Bi2S3 in C2/m by r2SCAN + spin-orbit coupling -> valence-band spin splitting Δv 0.00 meV, valence-band spin-splitting constant 0.00 eV Å, SOC-induced conduction-band spin splitting 0.00 meV, conduction-band spin-splitting constant α 0.00 eV Å
orthorhombic HfGe in Pnma by r2SCAN -> unsigned quadrupole coupling constant (QCC) of Ge 30.4 MHz, highest NQR transition frequency for Ge 4.75 MHz
monoclinic RbTlSiS3 in C2/m by r2SCAN+rVV10 -> EFG Vzz (Rb) 2.66 ×10²¹ V/m², (Vxx − Vyy)/Vzz at the Rb site 0.00, unsigned quadrupole coupling constant (QCC) of Rb 8.59 MHz, highest NQR transition frequency for Rb 4.30 MHz, EFG Vzz (Tl) -12.5 ×10²¹ V/m², (Vxx − Vyy)/Vzz at the Tl site 0.20
hexagonal Sn6SiO8 in P6_3mc by r2SCAN -> energy separation ΔE to the next valence band 0.00 eV
monoclinic C4H16Cl4CuN6 in C2/c by r2SCAN+rVV10 -> EFG Vzz (Cu) -11.3 ×10²¹ V/m², (Vxx − Vyy)/Vzz at the Cu site 0.08, unsigned quadrupole coupling constant (QCC) of Cu 60.3 MHz, highest NQR transition frequency for Cu 30.2 MHz
orthorhombic BaMg4Zn in Pmma by r2SCAN -> Mg–Zn nearest-neighbor distance 2.68 angstrom, Ba–Zn nearest-neighbor distance 3.35 angstrom
rhombohedral Na3Tl2I5 in R-3m by r2SCAN + spin-orbit coupling -> valence-band spin splitting Δv 0.00 meV, valence-band spin-splitting constant 0.00 eV Å, SOC-induced conduction-band spin splitting 0.00 meV, conduction-band spin-splitting constant α 0.00 eV Å
SrLaAgSe3 in Pnma by r2SCAN+rVV10 -> incompressibility 46 GPa
tetragonal CaIrPN in P4/nmm by r2SCAN -> real part of the dielectric constant at a wavelength of 633 nm 6.9, imaginary part of the dielectric function at 633 nm 4.5
monoclinic ordered LaGe0.25Si0.75 in Cm by r2SCAN (remark: metallic, and in good metals electrons carry most of the heat) -> Pugh's ductility index (B/G) 1.52, P-wave velocity VP 4.65 km/s, transverse sound velocity 2.75 km/s, average acoustic velocity 3.05 km/s, ΘD 306 K, minimal lattice thermal conductivity (k_min) 0.64 W/m-K
monoclinic CsNaNpTe3 in P2_1/m by r2SCAN+rVV10 -> barycentre of the filled part of the Te 5s band referenced to the valence band edge Ev -9.72 eV, per-atom electron population of the occupied Te(5p) states 4.6, barycentre of the filled part of the Te 5p band referenced to the valence band edge Ev -1.20 eV
Tl3TmBi2Te6 in C2/m by r2SCAN+rVV10 -> hole eff. mass (2° from ab-plane normal) 0.38 m_e, hole eff. mass (2° from a) 0.80 m_e, mh* (∥ b) 0.93 m_e
monoclinic FrCm2F8 in C2/m by r2SCAN -> net magnetic moment 13 μB per formula unit, saturation magnetisation μ_0M_s 0.84 T, spin polarization of the density of states at the Fermi level 100 %
orthorhombic FrEuI3 in Cmcm by r2SCAN+rVV10 -> electron band mass 0.61 m_e
trigonal YAgAu2Ga2 in P-3m1 by r2SCAN -> real part of the dielectric constant at a wavelength of 633 nm -9.2, imaginary part of the dielectric function at 633 nm 12
PdAgAu2 in P4/mmm by r2SCAN -> average net Bader charge per Pd atom 0.06 e, average net Bader charge per Ag atom 0.23 e, average net Bader charge per Au atom -0.14 e